Calculated properties

DFT-r2SCAN run on an extra F atom in amorphous Ta2N, in one cell, at the highest saddle of the easiest endless path, with nearby atoms Ta 2.00, Ta 2.18, N 2.23, Ta 2.39, Ta 2.43 Å away, without zero-point energy (remark: not checked against measurements; a site's energy may be too low, if the glass itself settled; a most stable site has a host atom moved to another place, and a lower one may have been missed; for H in metallic glasses such barriers are mostly above the measured ones; a learned potential made the glass) finished: activation energy of diffusion = 2.55 eV
r²SCAN+rVV10 on rescaled rev-vdW-DF2 geometries run on outward Si diffusion at Al-terminated θ-CuAl₂(001), 1.4 Si nm⁻², emergence from the most stable subsurface site (2.15–5 Å deep) to the most stable surface site (remark: not checked against measurements; metastable, as a structure with a displaced host atom lies lower; a lower minimum on the inner side makes the barrier from there higher; the saddle leads to a state with a displaced host atom; not the effective barrier, as the route passes a lower minimum that would trap the atom) finished: energy of the saddle point relative to the starting site (without zero-point energy) = 0.12 eV
DFT-HSE06 run on w-aluminium nitride, Be_Al–Ca_Al complex, charge -1, spin 1/2, about C1 symmetry, nucleus: Al with 4 N at 1.86 to 1.90 Å, 1.9 Å from the atom with the most spin (remark: the isotropic part lacks core polarization) finished: principal ²⁷Al hyperfine value (smallest in size) = -26.0 MHz, principal ²⁷Al hyperfine value (middle in size) = -28.0 MHz, principal ²⁷Al hyperfine value (largest in size) = -28.5 MHz
r²SCAN ΔSCF run on a-In–Ga–Zn–O with cation ratio In:Ga:Zn = 4:1:1, Zn atom (neighbours O at 1.91, 2.02, 2.09, 2.10 and 2.37 Å; nearest metal In at 2.99 Å), quenched structure 5, no defects (remark: not checked against measurements; a learned potential made the glass) finished: core-level Zn 2p binding-energy shift (relative to its element's mean in the defect-free film) = -0.20 eV
DFT-PBEsol run on Mg solute atom at the [001] symmetric tilt Σ5 (310) grain boundary in face-centred cubic Ir, one segregated atom for every 0.94 nm² of boundary (remark: only its sign in r2SCAN was checked against measurements) finished: Rice-Wang change in the work of separation per solute atom (negative if embrittling) (solute at its most stable site on either fracture surface) = -1.12 eV
PBE0-D3(BJ) on r²SCAN+rVV10 geometries run on Si₄O₅N₂ glass, reaction Si-O + HCl → Si-Cl + H-O of one molecule with one Si-O bond, site selected as typical, Si–O distance 1.61 Å, first shell of 2 O and 2 N for the attacked Si and 2 Si for the leaving O, Si–O–Si = 167° (remark: a learned potential made the glass) finished: calculated gap of the cell at Γ (before the molecule comes) = 6.07 eV, calculated gap of the cell at Γ (with the molecule beside it, before it reacts) = 6.14 eV, calculated gap of the cell at Γ (in the product) = 6.13 eV
DFT-r2SCAN run on interstitial Si near the interface of Si4O5N2 on Si(001), 0.3 Å into the amorphous Si4O5N2 from interface 1, bonded to 1 N + 3 Si at charge +2, bonded to 1 O + 2 Si at charge -2, Fermi level at the VBM of Si, against Si (remark: one site in one model; includes a wider rearrangement of the stack; the defect moves or rebonds away from this site; not converged with the cell's size; not checked against measurements) finished: formation energy (charge +2) = 2.04 eV, formation energy (charge +1) = 2.02 eV
DFT-PBEsol run on bare Ge(100), with buckled dimers (p(2×2)), band of the skeletal bend at N bonded to two C, Ge and Hf (mixed with the Ge-N stretch of N bonded to two C, Ge and Hf; skeletal bend at Hf bonded to two Ge and three N; the 2nd highest in wavenumber of 3 such; 3 modes per cell) at the reacting site after the step Hf(NEtMe)4 → Hf(NEtMe)3* + NEtMe*, 1.3 nm² cell (remark: not checked against measurements; another conformer than in r2SCAN+rVV10; the product may have lower forms; rough, from few k-points) finished: infrared intensity (per cell, summed over both in-plane directions) = 250 km/mol
HSE06 + one-dimensional multiphonon theory run on diamond cubic Si (space group Fd-3m), Al on Si's site next to interstitial O, net spin 1 μB at charge 0 and 0 μB at charge -1 (remark: one charge is never the lowest (negative U); from an extrapolated curve; near or past the s-wave limit, so it only shows fast capture; such values missed their lab check badly, and real capture can be far faster) finished: direct multiphonon capture cross-section at 300 K (hole capture at charge -1) = 7.8e-13 cm², direct multiphonon capture cross-section at 150 K (hole capture at charge -1) = 1.9e-12 cm², direct multiphonon capture cross-section at 450 K (hole capture at charge -1) = 4.4e-13 cm², direct multiphonon capture coefficient at 300 K (hole capture at charge -1) = 1.2e-05 cm³/s, activation energy of the capture cross-section near 300 K (hole capture at charge -1) = -0.04 eV
r²SCAN+rVV10 run on clean monoclinic HfO₂(001) substrate after B₂H₆ adsorption, coverage 0.95 per nm², reacted: split into BH2 (on Hf and O) and BH4 (on Hf), 2 B-H bonds opened (remark: not checked against measurements; the surface is metastable, as it has a lower form; other products may be lower) finished: reactive adsorption energy from the gas (negative if exothermic) = -2.52 eV
DFT-HSE06 run on β-trisilicon tetranitride, Mg_Si–Ti_Si complex, lowest formation energy configuration for each q (remark: the supercell may bias an open shell's anisotropy; its two charges lie on unlike sites or axes; not checked against measurements) finished: transition level above the valence band top at a hydrostatic volume change of -1.5% (0/-1) = 1.180 eV, transition level above the valence band top at a hydrostatic volume change of +1.5% (0/-1) = 1.013 eV, transition level above the valence band top at -2% biaxial strain in the (001) plane (0/-1) = 0.854 eV, transition level above the valence band top at +2% biaxial strain in the (001) plane (0/-1) = 1.381 eV, transition level above the valence band top at -1% strain under uniaxial stress along [100] in the most favourable orientation (0/-1) = 1.091 eV, transition level above the valence band top at +1% strain under uniaxial stress along [100] in the most favourable orientation (0/-1) = 1.204 eV
ωB97M-V/C-PCM//B3LYP-D4 run on acid hydrolysis of the Ti–N bond by aqueous H₃O⁺ in the TiF₃-NHTi(OH)₃ cluster model of an oxidized titanium nitride surface, reactants plus 3 explicit H2O, etchant conc. 1 M, hydrolysis route (remark: this method missed its lab check; the metal has fewer neighbors than in many solids, so may react far more easily than its film; the metal may hold too few waters; ωB97M-V's barriers on metals are below measured ones; forms with a further bridge, which can be much lower, were left out) finished: Gibbs energy barrier at 25 °C (largest rise from the reactants or any minimum reached first) = 41.2 kJ/mol, log10 of the Eyring rate per bond in s⁻¹ (25 °C, 1 mol/L of etchant) = 5.6
DFT-HSE06 run on α-quartz germanium oxide (space group P3₁21), F_O–Hᵢ complex, charge +1, spin 1/2, about C1 symmetry, nucleus: O with 1 H at 0.99 Å and 2 Ge at 1.83 to 1.94 Å, 1.94 Å from the atom with the most spin (remark: this charge is never the stable one) finished: isotropic ¹⁷O hyperfine coupling a = -163 MHz, axial ¹⁷O hyperfine coupling b (A∥ = a + 2b) = -12.4 MHz, quadrupole coupling eQVzz/h of ¹⁷O = 9.05 MHz, field-gradient asymmetry η = 0.24, net spin on the atom (in its Voronoi cell) = 0.087 electrons, net s spin on the atom (in its PAW sphere) = 0.018 electrons
DFT-HSE06 run on bixbyite In2O3 (space group Ia-3), Cd on In's site, C2-symmetric In site, charge -1 finished: distance from Cd to O (the 2 nearest O) = 2.22 Å, stretching force constant between Cd and O (the 2 nearest O) = 4.6 eV/Å², distance from Cd to O (the 3rd to 4th nearest O) = 2.33 Å, stretching force constant between Cd and O (the 3rd to 4th nearest O) = 2.1 eV/Å², distance from Cd to O (the 5th to 6th nearest O) = 2.34 Å, stretching force constant between Cd and O (the 5th to 6th nearest O) = 2.1 eV/Å²
PBE0-D3(BJ)/SMD//B3LYP-D4 run on wet-etch step in which H₂SO₄ in water breaks the Mo-O bond of the MoO₃ cluster model MoO₂(OH)-OMoO₂OH, 3 extra explicit H2O, [preassociated etchant] = 1 M, via initial coordination of the entering group to the metal (remark: this method missed its lab check; the metal has fewer neighbors than in many solids, so may react far more easily than its film; the metal may hold too few waters; ωB97M-V's barriers on metals are below measured ones; forms with a further bridge, which can be much lower, were left out) finished: Gibbs energy barrier at 25 °C (largest rise from the reactants or any minimum reached first) = 53.6 kJ/mol, log10 of the Eyring rate per bond in s⁻¹ (25 °C, 1 mol/L of preassociated etchant) = 3.4
HSE06+rVV10 on r²SCAN+rVV10 geometries run on one Re atom on suspended single-layer 1H-MoSe₂ with one O substituting for Se on the upper side (remark: the same calculation in r2SCAN+rVV10 missed its lab check) finished: binding energy (at its deepest site, against the free atom, positive if bound) = 3.24 eV, energy relative to the free atom (at the transition state for passing through) = -1.32 eV, energy relative to an adatom on the pristine sheet (at its deepest site) = -2.22 eV, energy relative to an adatom on the pristine sheet (at the transition state for passing through) = -0.31 eV
BEEF-vdW on rev-vdW-DF2 geometries run on bare RuO2(110), ordered monolayer of the carboxylic acid C9H18O2 (R-COOH → RCOO* + H*, R = octyl, H* on a surface anion) (remark: not checked against measurements; r2SCAN+rVV10's magnetism here may be an artefact; a small difference, which magnifies errors; at one density or more, not every molecule is bonded to the surface; at one density or more, protons moved, so the layer isn't quite the equation's product; at one density or more, without spin, though the layer may be magnetic) finished: reaction energy per added molecule (on going from 3.40 to 5.10 per nm², negative if favourable) = -1.0 eV
r²SCAN+rVV10 run on amorphous InGaZnO₄ with 6.9 OH groups/nm², Zr atom (in C12H33N4Zr; bonded to 4 N, and to 2 O of the surface) of reacted Zr(NEtMe)4 (turned into C12H33N4Zr (with H from the slab, on Ga and O)), areal coverage of 0.43 per square nanometer (remark: one small patch, and a learned potential made the glass; the surface is metastable, as it has a lower form; other products may be lower) finished: shortest bond length Zr-N = 2.09 Å, longest bond length Zr-N = 2.44 Å, shortest bond length Zr-O (to the surface) = 2.08 Å, longest bond length Zr-O (to the surface) = 2.18 Å, height above the adsorbate-free surface's top heavy atom = 1.2 Å
DFT-r2SCAN run on gallium zinc oxide (amorphous, 1 Ga per 1 Zn), O atom (bonded to 2 Ga and 1 Zn; 3.99 Å from the defect) at interstitial H (charge -1; as H on metal; nearest metals Ga at 1.5 Å, Zn at 2.1 Å, Ga at 2.7 Å, Zn at 2.9 Å and Ga at 3.1 Å) (remark: not checked against measurements; a learned potential made the glass; usually not the lowest form at this charge; without the cell's charged background, about 0.2 eV higher per unit of positive charge; with the core hole its sign may differ) finished: initial-state O 1s binding-energy shift (relative to its element's mean in the defect-free film) = 0.34 eV, initial-state O 1s binding-energy shift (relative to the same atom without the defect) = -0.10 eV
optB88-vdW//rev-vdW-DF2 run on Ta(CH₃O)₂(NH₃)* → Ta(CH₃O)₂(NH₂)* + H* on the N-terminated ε-TaN(10-11) surface (remark: this method puts whole depositions too far uphill) finished: reaction energy (each species adsorbed separately) = -1.40 eV
r²SCAN+rVV10 in VASP run on octafluorocyclobutane adsorbed on fluorinated rutile SnO2(110), with 4.7 terminal F and 4.7 bridging F per nm², 0.78 intact molecules per nm² (remark: not checked against measurements; depends on the slab's thickness) finished: adsorption energy (negative if bound) = -0.52 eV
PBEsol + Landauer transport run on Al at the Σ3 (111)[1-10] symmetric tilt grain boundary in bcc W, substituting for W, 5.75 solute atoms per nm² (remark: the same calculation in r2SCAN missed its lab check on pure metals' clean boundaries; the solute changed the boundary's structure; may not be converged) finished: specific resistance added to the clean boundary's = 0.73 fΩ m², specific resistance = 2.14 fΩ m², mean electron reflection probability = 66.5 %, Landauer conductance per area = 0.3111 ×10¹⁵ S/m²
r²SCAN+rVV10 run on monoclinic (P21/c) HfO2 with Li on 6.25% of the cation sites and compensating vacancies on 4.69% of the O sites, stress-free, one quasi-random Hf30Li2O61 cell finished: monoclinic angle = 99.3 degrees, volume per cation site = 34.21 Å³
r²SCAN+rVV10 run on α-cristobalite SiO2(101) with 4.9 single silanols per nm², band of the bend of OH bonded to Si (the higher in wavenumber of 2 such; one mode per cell) at the reacting site after the step O-HfCl3* + glycol → O-HfCl2(OCH2CH2OH)* + HCl (earlier: HfCl4 binds at O-H and loses Cl as HCl), 1.6 nm² cell (remark: such values missed their lab check in r2SCAN+rVV10; the product may have lower forms) finished: harmonic wavenumber = 1086 cm-1, harmonic wavenumber with D in place of H = 819 cm-1
DD-PBE0 on HSE06 geometries run on cubic indium(III) phosphide (space group F-43m), P_In–V_In complex, charge 0, spin 1/2, about Cs symmetry, nucleus: P with 4 P at 2.18 to 2.27 Å, part of the defect, 6.6 Å from the atom with the most spin (remark: a lower, rearranged state exists) finished: net spin on the atom (in its Voronoi cell) = 0.000 electrons
LAK on r²SCAN geometries run on gallium zinc oxide (amorphous, 1 Ga per 2 Zn), O atom (bonded to 2 Ga and 1 Zn at 1.82 to 1.93 Å), quenched structure 6, no defects (remark: such values missed their lab check; a learned potential made the glass) finished: quadrupole coupling C_Q of ¹⁷O = 4.90 MHz
harmonic transition-state theory on RPBE//rev-vdW-DF2 run on SiH₂I₂* → SiH₂I* + I* on Co/Si-terminated CoSi(100) with 3.4 preadsorbed CO per nm², slab cell with a surface area of 1.17 nm² finished: log10 of the backward rate constant in s⁻¹ (300 °C, per site at unit coverages) = 3.8, log10 of the reaction probability per collision from the gas (300 °C, if the layer doesn't block it) = -0.1
a mean-field microkinetic model on optB88-vdW//rev-vdW-DF2 (worse than guessing on published processes) run on thermal ALD of CuAl on Al/Cu-terminated η2-CuAl(001) (axes b < c < a) from Cu(dmap)2, then AlH3(N(CH3)3), doses: 10 Pa for 2 s then 100 Pa for 10 s, with 5 s purges, dmap: 1-dimethylamino-2-propoxide (remark: this model missed its lab check; growth from the precursor alone may be false; the precursor already loosens a ligand as it lands; the model has no sink for the precursor's carbon, so any that stays limits growth; saturation is unsure, as dense layers rebuild the surface; the cycles deposit an excess of the co-reactant's metal, off the film's composition, with solid Al2O3 favoured; the co-reactant alone keeps depositing its own metal) finished: net Al growth per cycle (100 °C) = 320 atoms/nm², net Cu growth per cycle (100 °C) = 2.9 atoms/nm²
DFT-r2SCAN run on zinc-blende AlAs (space group F-43m), interstitial Zn, in the lowest form on its migration path (remark: a rival form or path lies close; not checked against measurements) finished: relaxation volume (charge 0) = 12.6 Å³
r²SCAN-D4/SMD//B3LYP-D4 run on aqueous-phase Si–N bond breaking by H₃PO₄ in silicon nitride modeled by the Si(NHSiH₃)(NH₂)₂-NH₂ cluster, associative attack at 1 molar etchant, with 3 more water molecules included explicitly (remark: this method missed its lab check; in ωB97M-V/SMD it lies below a neighboring minimum, so is no barrier from that side) finished: Gibbs energy of the second transition state relative to the separated reactants (2 H transfers, 25 °C) = -40.9 kJ/mol
DFT-r2SCAN run on Ni3Si (space group Pm-3m), Mg on Ni's site (remark: not checked against measurements) finished: solution energy (against bulk Mg and bulk Ni) = 0.88 eV
LAK on r²SCAN geometries run on gallium zinc oxide (amorphous, 5 Ga per 1 Zn), O atom (bonded to 4 Ga; 3.60 Å from the defect) at two interstitial H from a split H2 (charge 0; as one H on metal and a hydroxyl; the metals nearest to either H are Ga at 1.6 Å, Ga at 2.4 Å, Ga at 2.5 Å, Zn at 2.8 Å and Ga at 3.0 Å) (remark: such values missed their lab check; a learned potential made the glass) finished: quadrupole coupling C_Q of ¹⁷O = 3.23 MHz